Computed values

Task: estimate the DFT-r2SCAN result for WNiBe (Pnma).
Answer: net magnetic moment μ 0.0 μB per atom

Task: estimate the r2SCAN+D4 result for SbSI (#59).
Answer: net magnetic moment μ 0.0 μB per atom

Task: estimate the DFT-PBE result for Ba$_{2}$ZnSb$_{2}$ (#72).
Answer: net magnetic moment μ 0.0 μB per atom

Task: estimate the DFT-r2SCAN result for LiSO$_{3}$F (#12).
Answer: net magnetic moment μ 0.0 μB per atom

Task: estimate the r2SCANh result for Ti2ON2 (Ibca).
Answer: net magnetic moment μ 0.0 μB per atom

Task: estimate the DFT-HSE06 result for RbSrAlF$_{6}$ (#156).
Answer: net magnetic moment μ 0.0 μB per atom

Task: estimate the DFT-PBE result for K$_{5}$AuP$_{2}$ (#194).
Answer: net magnetic moment μ 0.0 μB per atom

Q: What does DFT-PBE give for LiTaF$_{6}$ (#225)?
A: The net magnetic moment μ is 0.0 μB per atom.

Task: estimate the r2SCAN+U+rVV10 result for BeMn2Si2O7 (P21).
Answer: net magnetic moment μ 0.0 μB per atom

Task: estimate the DFT-r2SCAN result for Sr3In2Si3O12 (Ia-3d).
Answer: net magnetic moment μ 0.0 μB per atom

Task: estimate the DFT-r2SCAN result for Mn$_{5}$PtSn$_{2}$ (#38).
Answer: net magnetic moment μ 0.0 μB per atom

Q: What does r2SCAN+rVV10 give for La$_{2}$ThO$_{3}$I$_{3}$ (#12)?
A: The net magnetic moment μ is 0.1 μB per atom.

Task: estimate the r2SCAN+rVV10 result for LiBaMn$_{3}$N$_{3}$ (#129).
Answer: net magnetic moment μ 0.0 μB per atom

Q: What does DFT-PBEsol give for NaLi2Cl3 (P21/c)?
A: The net magnetic moment μ is 0.0 μB per atom.

Task: estimate the DFT-PBE result for VOBr (#148).
Answer: net magnetic moment μ 0.7 μB per atom

Task: estimate the r2SCAN+rVV10 result for NaCd$_{2}$InTe$_{4}$ (#82).
Answer: net magnetic moment μ 0.0 μB per atom

Task: estimate the DFT-r2SCAN result for Rb$_{4}$Fe$_{4}$O$_{7}$F$_{2}$ (#150).
Answer: net magnetic moment μ 0.0 μB per atom

Q: What does r2SCAN+rVV10 give for OsSb2Te (C2)?
A: The net magnetic moment μ is 0.0 μB per atom.

Q: What does r2SCAN+U+rVV10 give for KCrPO4 (Fdd2)?
A: The net magnetic moment μ is 0.0 μB per atom.

Task: estimate the DFT-r2SCAN result for half-Heusler LuPtSb.
Answer: net magnetic moment μ 0.0 μB per atom

Q: What does DFT-r2SCAN give for KCuFeS2 (Cm)?
A: The net magnetic moment μ is 0.0 μB per atom.

Task: estimate the r2SCAN+U result for BaFe$_{2}$O$_{4}$ (#40).
Answer: net magnetic moment μ 0.0 μB per atom

Task: estimate the DFT-HSE06 result for MgF2 (I4/mmm).
Answer: net magnetic moment μ 0.0 μB per atom

Task: estimate the DFT-PBE result for Fe$_{2}$CoB (#82).
Answer: net magnetic moment μ 1.3 μB per atom

Q: What does DFT-PBE give for Co$_{2}$CrCl$_{7}$ (#63)?
A: The net magnetic moment μ is 0.0 μB per atom.

Q: What does DFT-r2SCAN give for YHfSn (Pnma)?
A: The net magnetic moment μ is 0.4 μB per atom.

Q: What does DFT-r2SCAN give for Ni$_{2}$HfTe$_{2}$ (#11)?
A: The net magnetic moment μ is 0.0 μB per atom.

Q: What does r2SCAN+rVV10 give for Ba(OH)$_{2}$·H$_{2}$O (#34)?
A: The net magnetic moment μ is 0.0 μB per atom.

Q: What does r2SCAN+rVV10 give for Mn$_{7}$Ni$_{2}$Bi$_{8}$ (#164)?
A: The net magnetic moment μ is 1.5 μB per atom.

Q: What does r2SCAN+rVV10 give for Zn$_{3}$BeS$_{4}$ (#121)?
A: The net magnetic moment μ is 0.0 μB per atom.

Task: estimate the DFT-PBE result for Cs$_{6}$InAs$_{3}$ (#11).
Answer: net magnetic moment μ 0.0 μB per atom

Q: What does DFT-r2SCAN give for Y2NiWO7 (Imma) (remark: the magnetic order is undecided)?
A: The net magnetic moment μ is 0.2 μB per atom.